formula & symmetry & system & functional & remark & result \\
\hline
LaFeAl$_{2}$O$_{6}$ (lanthanum iron aluminum oxide) & R3 & Fe$_\text{Al}^{×}$ (site 2 of 2), 40 atoms per supercell & GGA-PBEsol & not the ground state & calculated gap between filled and empty levels 0.288 eV \\
Ba$_{2}$ZnO$_{3}$ (barium zinc oxide) & C2/c & - & r2SCAN+D3(BJ) & - & calculated widest gap near the Fermi level 3.449 eV; calculated gap between filled and empty levels 3.449 eV \\
Ba$_{3}$SrCu$_{2}$O$_{6}$ (barium strontium copper oxide) & C2 & - & r²SCAN & - & density 6.067 g/cm³; mean distance to the nearest neighbour 2.157 Å; lattice constant a 5.556 Å; lattice constant b 12.89 Å; lattice constant c 5.550 Å; β of the conventional cell 95.72 ° \\
CrAl$_{8}$ intermetallic & I4/mmm & Vac$_\text{Al}^{×}$ (next to 10 Al and 2 Cr), 27 atoms per supercell & r²SCAN & doubtful & spin polarisation near the Fermi level 6.09 %; net spin moment of the cell 9.173 μB \\
Ni$_{5}$Zn$_{2}$As (nickel zinc arsenide) & I4/mmm & (1 0 0) surface plane, 9.0 Å thick & rMS-RPBEl & doubtful: it includes the strain energy of another functional's geometry & surface energy 1.73 J/m2 \\
RuCoNi2Al4 & P4/mmm & - & PBEsol+DMFT & - & largest lasting moment of a d shell in the paramagnet 0.336 μB; largest instantaneous moment of a d shell 1.345 μB \\
BaSrBiF$_{2}$ (barium strontium bismuth fluoride) & I4mm & - & HSE & - & density of states within about 0.4 eV of the Fermi level 0.143 states/eV per atom \\
IrF4 & Fdd2 & (100) surface, 14.0 Å film & HSE & - & electron affinity 6.85 eV \\